DFT results

## C₁₁H₁₁N₅O₅ (P-1)
HSE results
calculated band-gap energy: 2.15 eV

## KAu₃S₂ (P-3m1)
r2SCAN+rVV10 results
formation energy: -0.43 eV atom⁻¹

## TlRu(SO₄)₂ (C2/m)
r²SCAN results
dNN(S–O): 1.45 Å
dNN(Ru–O): 2.03 Å
dNN(Tl–O): 2.98 Å

## TaNi₂Cu (I4/mmm)
r²SCAN results
average Bader charge of Ta: 1.29 e
average Bader charge of Ni: -0.50 e
average Bader charge of Cu: -0.30 e